Computed values

hybrid DFT (HSE06) gives Ti<sub>2</sub>Ag (space group I4/mmm, tetragonal) a density of states within about 0.2 eV of the Fermi energy of 0.374 states/eV per atom and an average band velocity magnitude at E<sub>F</sub> of 5.282 10⁵ m/s.
LAK gives NiAs-type ScTe (+2% axial strain along [1-100] at fixed cross-section) a density of states within about 0.2 eV of the Fermi energy of 0.788 states/eV per atom.
DFT (r2SCAN) predicts that Au2HgPbTe4 (space group I-42m) (on the lattice of Au2HgGeTe4) has a density of states within about 0.2 eV of the Fermi energy of 0.275 states/eV per atom.
DFT (r2SCAN) gives Ca2FeO3 (space group Immm) a density of states within about 0.2 eV of the Fermi energy of 0.178 states/eV per atom and a near-E<sub>F</sub> spin polarization of -9.86 %.
r2SCAN+rVV10 gives ZrW<sub>2</sub>S<sub>2</sub>Se<sub>4</sub> (space group P-3m1, trigonal) a density of states within about 0.2 eV of the Fermi energy of 0.321 states/eV per atom.
HISS gives Co<sub>2</sub>N (space group Pnnm, orthorhombic) (remark: doubtful: it relaxed to a cell whose proportions differ from the given one's by over 8%) a density of states within about 0.2 eV of the Fermi energy of 0.380 states/eV per atom.
DFT (r2SCAN) predicts that RuPt<sub>3</sub> (space group P4/mmm, tetragonal) has a density of states within about 0.2 eV of the Fermi energy of 1.280 states/eV per atom.
LAK gives BaSrPdAg (space group Amm2, orthorhombic) a density of states within about 0.2 eV of the Fermi energy of 0.492 states/eV per atom and an average band velocity magnitude at E<sub>F</sub> of 5.044 10⁵ m/s.
DFT (PBEsol) gives Ta4Cr (space group I4/m) a density of states within about 0.2 eV of the Fermi energy of 1.121 states/eV per atom.
DFT (PBEsol) gives NbMo (space group Pm-3m) a density of states within about 0.2 eV of the Fermi energy of 0.579 states/eV per atom and an average band velocity magnitude at E<sub>F</sub> of 8.541 10⁵ m/s.
DFT (PBEsol) gives AgIn<sub>5</sub> (space group P-62m, hexagonal) a density of states within about 0.2 eV of the Fermi energy of 0.428 states/eV per atom, a polarization-averaged intraband plasma energy of 8.140 eV, a Drude ħω_p (ab-plane component) of 8.180 eV, an ω<sub>p</sub> ∥ c of 8.059 eV, a direction-averaged ρλ of 9.072 10⁻¹⁶ Ω m² and a basal-plane ρλ of 9.087 10⁻¹⁶ Ω m².
hybrid DFT (HSE06) predicts that PrIrSi (space group P4/nmm, tetragonal) has a density of states within about 0.2 eV of the Fermi energy of 0.417 states/eV per atom, a near-E<sub>F</sub> spin polarization of 73.75 % and a highest spin moment of any atom of 2.043 Bohr magnetons.
DFT-LDA predicts that CaNiAlSi<sub>2</sub> (space group I-4m2, tetragonal) (keeping the CaPdAlSi<sub>2</sub> lattice) has a density of states within about 0.2 eV of the Fermi energy of 0.264 states/eV per atom.
hybrid DFT (HSE06) gives Ca<sub>2</sub>AuSi (space group Fm-3m, cubic) a density of states within about 0.2 eV of the Fermi energy of 0.368 states/eV per atom and an average band velocity magnitude at E<sub>F</sub> of 7.277 10⁵ m/s.
DFT (r2SCAN) predicts that Hf<sub>3</sub>TaN (space group Pm-3m, cubic) has a density of states within about 0.2 eV of the Fermi energy of 0.516 states/eV per atom.
hybrid DFT (HSE06) gives Hf<sub>2</sub>TiNbN<sub>4</sub> (space group P3m1, trigonal) a density of states within about 0.2 eV of the Fermi energy of 0.309 states/eV per atom.
hybrid DFT (HSE06) gives NiPd (space group R-3m, rhombohedral) a density of states within about 0.2 eV of the Fermi energy of 0.488 states/eV per atom, a near-E<sub>F</sub> spin polarization of -54.91 % and a highest spin moment of any atom of 1.249 Bohr magnetons.
DFT-LDA gives NbMo5 (space group Cmmm) a density of states within about 0.2 eV of the Fermi energy of 0.544 states/eV per atom.
hybrid DFT (HSE06) predicts that K<sub>2</sub>TiRuO<sub>6</sub> (space group Amm2, orthorhombic) has a density of states within about 0.2 eV of the Fermi energy of 0.153 states/eV per atom.
TM gives MoPd4 (space group R-3m) (+0.75% biaxial strain in the (0001) plane) a density of states within about 0.2 eV of the Fermi energy of 1.317 states/eV per atom, an elastic strain energy of 2.128 meV atom⁻¹ and a direction-averaged in-plane stress σ<sub>ip</sub> (positive for tension) of 3.145 GPa.
DFT (PBEsol) gives LaZrCo<sub>2</sub>Si<sub>2</sub> (space group P-3m1, trigonal) ((0001) plane strained biaxially by -1%) a density of states within about 0.2 eV of the Fermi energy of 0.807 states/eV per atom, an elastic strain energy of 2.578 meV atom⁻¹ and a direction-averaged in-plane stress σ<sub>ip</sub> (positive for tension) of -2.278 GPa.
SCAN gives Pb<sub>3</sub>Si<sub>5</sub> (space group R3m, rhombohedral) a density of states within about 0.2 eV of the Fermi energy of 0.058 states/eV per atom.
r2SCAN+D3(BJ) gives ScMo<sub>5</sub> (space group C2/m, monoclinic) a density of states within about 0.2 eV of the Fermi energy of 0.643 states/eV per atom.
r2SCAN-L gives Sc<sub>2</sub>RuIn (space group P4/mmm, tetragonal) (1 GPa) a density of states within about 0.2 eV of the Fermi energy of 0.354 states/eV per atom and an average band velocity magnitude at E<sub>F</sub> of 5.779 10⁵ m/s.
DFT (r2SCAN) predicts that Au<sub>2</sub>InSn<sub>2</sub>Sb (space group P-4m2, tetragonal) has a density of states within about 0.2 eV of the Fermi energy of 0.393 states/eV per atom, a polarization-averaged intraband plasma energy of 6.077 eV, a Drude ħω_p (ab-plane component) of 5.870 eV, an ω<sub>p</sub> ∥ c of 6.470 eV, a direction-averaged ρλ of 13.64 10⁻¹⁶ Ω m² and a basal-plane ρλ of 14.27 10⁻¹⁶ Ω m².
BLYP predicts that Zr<sub>2</sub>VCN<sub>2</sub> (space group Cm, monoclinic) has a density of states within about 0.2 eV of the Fermi energy of 0.755 states/eV per atom.
DFT-LDA predicts that alpha-Sn (space group Fd-3m) (+1% biaxial strain in the (110) plane) has a density of states within about 0.2 eV of the Fermi energy of 0.063 states/eV per atom, an elastic strain energy of 1.734 meV atom⁻¹ and a direction-averaged in-plane stress σ<sub>ip</sub> (positive for tension) of 0.809 GPa.
MS-PBEl gives Sr<sub>2</sub>MgAlIn<sub>2</sub> (space group Cm, monoclinic) (+2.25% axial strain along [010] at fixed cross-section) a density of states within about 0.2 eV of the Fermi energy of 0.414 states/eV per atom, an elastic strain energy of 2.984 meV atom⁻¹ and a uniaxial stress (+ tensile, − compressive) of 1.502 GPa.
hybrid DFT (HSE06) gives Ti<sub>2</sub>CrN (space group R-3m, rhombohedral) a density of states within about 0.2 eV of the Fermi energy of 0.413 states/eV per atom, a near-E<sub>F</sub> spin polarization of -6.04 % and a highest spin moment of any atom of 4.173 Bohr magnetons.
DFT (r2SCAN) predicts that SrAu2AgAl2 (space group P-3m1) has a density of states within about 0.2 eV of the Fermi energy of 0.308 states/eV per atom, a polarization-averaged intraband plasma energy of 5.307 eV, a Drude ħω_p (ab-plane component) of 6.406 eV, an ω<sub>p</sub> ∥ c of 1.556 eV, a direction-averaged ρλ of 17.81 10⁻¹⁶ Ω m² and a basal-plane ρλ of 12.48 10⁻¹⁶ Ω m².
hybrid DFT (HSE06) predicts that TiPtZn (space group Cmcm, orthorhombic) has a density of states within about 0.2 eV of the Fermi energy of 0.255 states/eV per atom, an arithmetic mean of the Voigt and Reuss shear moduli of 53.39 GPa, an E<sub>Hill</sub> of 145.2 GPa, a Poisson's ratio (Hill) of 0.360, an aggregate compressional wave velocity V<sub>P</sub> of 4.687 km/s and a transverse wave speed c<sub>T</sub> in a polycrystalline solid of 2.192 km/s.
DFT (r2SCAN) gives ZrSi<sub>2</sub> (space group P6<sub>4</sub>22, hexagonal) a density of states within about 0.2 eV of the Fermi energy of 0.403 states/eV per atom.